GGA-PBEsol predicts that threefold-coordinated F in 3.2 nm HfO₂ on 1.3 nm SiO₂ with a +0.2 V dipole has an EOT of 2.02 nm.